crystal, symmetry, case, functional, remark, result
XeF₂ adsorbate on Si–CH₃-functionalized α-cristobalite SiO₂(101) (Si–CH₃: 4.9 nm⁻²), -, "non-dissociative adsorption, θ = 0.61 nm⁻²", RPBE-D3//r2SCAN+rVV10, "not checked against measurements; at best metastable, as a reacted form is lower in r2SCAN+rVV10", adsorption energy (negative if bound) -0.24 eV
wurtzite ZnO, "P6₃mc, #186", "fluorine incorporated on the oxygen sublattice complexed with magnesium incorporated on the zinc sublattice, charge +1, atom: O with 1 Mg at 1.94 Å and 3 Zn at 1.97 to 1.98 Å, 1.9 Å from the defect", PBEsol ΔSCF on r2SCAN geometries, such values missed their lab check, core-level O 1s binding-energy shift (relative to the perfect crystal) 0.32 eV
Al-terminated CsCl-type NiAl(100) roughened by a two-layer-high mound of about one monolayer of its own atoms, -, lateral cell area of 131 Å², LAK + Boltzmann transport, the same calculation in r2SCAN missed its lab check on pure metals, "diffuseness 1 - p of electron scattering (share of drift momentum lost, 0 if specular) 0.849; added resistivity times thickness per surface of a thick film 9.58 μΩ cm nm"
otherwise Cl-covered Si(001)-2×1, -, "reaction SbH3(g) → SbH2* + H* (dissociative adsorption) at the two atoms of one dimer (bare Si and bare Si), 2.36 nm² cell", r2SCAN+rVV10, -, "change in the cell's outward dipole (at the transition state, from the surface before the step) 0.45 e Å; Hirshfeld charge of the reacting Sb atom (at the transition state) 0.33 e; Hirshfeld charge of the reacting H atom (at the transition state) -0.03 e; change in the cell's outward dipole (with the products adsorbed, from the surface before the step) 0.17 e Å"
Y_Hf–V_O complex at the 180° (010) domain wall in orthorhombic Pca2_1 HfO₂, -, "Pbca-type DW (tetragonal-mode reversal, no polar-layer shift), charge state +1, complex at (0, 0, 0) and (-0.25, -0.25, 0.25) of the nonpolar parent, 3-coordinate O site, 53 Å² of DW per complex", PBEsol on r2SCAN+rVV10 geometries, "not checked against measurements; uncorrected for its images' field, which can attract the wall; the defect changes its form as the wall passes", size of its energy difference between the two domains 0.000 eV
monoclinic HfO₂(1̄11) ALD starting surface with 2.3 terminal hydroxyls and 2.3 bridging hydroxyls (OH) per nm², -, "reaction O-Hf(NMe2)3* + H2O → O-Hf(NMe2)2(OH)* + HNMe2 (co-reactant's ligand exchange; following O-H* + Hf(NMe2)4 → O-Hf(NMe2)3* + HNMe2; the grafted Hf is bonded to two O of the surface), surface cell area 1.31 nm²", rev-vdW-DF2//r2SCAN+rVV10, not checked against measurements, "adsorption energy before reaction (negative if bound) -1.18 eV; reaction energy (from the separated reactants to the separated products) -0.67 eV; reaction energy (from the separated reactants to the adsorbed products, before desorption) -0.87 eV; desorption energy of the gaseous product 0.20 eV"
Co(0001) under 3% of biaxial tension, -, -, r2SCAN+rVV10, -, work function 4.91 eV
gas-phase reaction Sc(OiPr)3 + NH3 → Sc(NH2)(OiPr)2 + iPrOH, -, -, PBE0-D3(BJ), not checked against measurements; the saddle lies below the separated products; the reactants first form a complex; the barrier from the reactants' complex may be much higher, "activation enthalpy at 298 K (one step, from separated reactants) -36.8 kJ/mol; activation entropy at 298 K and 1 bar (one step, from separated reactants) -187 J/(mol K)"